Simulation summary

| Crystal | Space group | Method | Remark | Excess enthalpy over a mechanical mixture of I-4 Ag<sub>2</sub>LiAsSe<sub>4</sub> and I-4 Ag<sub>2</sub>LiAsTe<sub>4</sub> [meV atom⁻¹] |
|---|---|---|---|---|
| Ag2LiAsTeSe3 | P1 | LDA | doubtful: it includes the strain energy of another functional's geometry | -4.069 |